Calculated properties

We ran rev-vdW-DF2 on NH₃ coadsorbed with acac on Mo(110) (acac preadsorbed at 1.7 nm⁻²) (1.75 nm² cell, acac: acetylacetonate) (remark: the search may have missed a lower arrangement of the layer) and found that its minimum bond length from adsorbed-species nitrogen to surface molybdenum is 2.29 angstrom and its longest intra-adsorbate N-H bond length is 1.03 angstrom.